Calculated properties

We ran HSE06 on r²SCAN geometries on an O atom (bonded to 1 In, 1 Ga and 2 Zn; 3.88 Å from the defect) at an O vacancy holding one H (charge +1; as H on metal; the missing O was bonded to 2 Ga and 1 Zn; nearest metals Ga at 1.9 Å, Zn at 1.9 Å, Ga at 2.4 Å, Ga at 2.4 Å and Ga at 3.4 Å) in amorphous In-Ga-Zn oxide (In:Ga:Zn = 2:1:1) (remark: such values missed their lab check; a learned potential made the glass) and found that its ¹⁷O quadrupolar coupling constant C_Q is 2.39 MHz.

When an O atom (neighbours Ga at 1.85 Å (which has 4 O), Ga at 1.95 Å (5 O), Zn at 2.10 Å (4 O), In at 2.24 Å (5 O); 2.92 Å from the defect) at an O vacancy (charge +2; the missing O was bonded to 2 In and 1 Ga; nearest metals In at 2.6 Å, In at 2.6 Å, Zn at 2.8 Å, In at 2.9 Å and Ga at 3.1 Å) in a-InGaZnO₄ (cooling rate 270 K/ps) is calculated with LAK on r²SCAN geometries (remark: such values missed their lab check; a learned potential made the glass), the ¹⁷O quadrupolar coupling constant C_Q is 2.82 MHz and the asymmetry ηQ of the quadrupole coupling tensor is 0.21.

We ran r²SCAN on an O atom (bonded to 2 In and 1 Zn; 3.44 Å from the defect) at an O vacancy holding one H (charge -1; as H on metal; the missing O was bonded to 3 In; nearest metals In at 2.1 Å, In at 2.1 Å, In at 2.3 Å, In at 3.5 Å and Zn at 3.5 Å) in amorphous In-Zn mixed oxide with a molar In-to-Zn ratio of 1:5 (remark: such values missed their lab check; a learned potential made the glass; it may ionize in a larger cell; metals trap two of the electrons, and in HSE06 such forms are almost never as stable as charge +1) and found that its ¹⁷O quadrupolar coupling constant C_Q is 5.30 MHz and its asymmetry ηQ of the quadrupole coupling tensor is 0.42.

When an O atom (bonded to 1 Ga and 2 Zn at 1.84 to 1.94 Å) (the lower in coupling of 2 such) in amorphous In-Ga-Zn oxide (In:Ga:Zn = 1:1:2) (defect-free, quenched sample 6) is calculated with r²SCAN with semicore states (remark: such values missed their lab check; a learned potential made the glass; the sign means little, as η is near 1), the ¹⁷O quadrupolar coupling constant C_Q is 4.59 MHz.